When the exchange reaction IrCl(CO)₃(g) + SiH(CH₃)₃(g) → IrH(CO)₃(g) + SiCl(CH₃)₃(g) is calculated with ωB97X-D3(BJ), the d(Ir–H) of the new bond in the first product is 1.65 Å, the MBO of the newly formed Ir–H bond in product 1 is 0.78, the partial atomic charge (Hirshfeld) on Ir in product 1 is -0.10 e, the distance between the newly bonded Si and Cl atoms in the second product is 2.08 Å, the Mayer bond order (MBO) of the newly formed Si–Cl bond in the second product is 1.09 and the q(Si) (Hirshfeld, second product) is 0.39 e.
When the gas-phase conversion of IrH₃F₃ to IrH₄F₂ via protonolysis by H₂ with release of HF is calculated with ωB97X-D3(BJ) (remark: a species has a lower, rearranged form), the d(Ir–H) of the new bond in the first product is 1.64 Å, the MBO of the newly formed Ir–H bond in product 1 is 0.79 and the partial atomic charge (Hirshfeld) on Ir in product 1 is 0.41 e.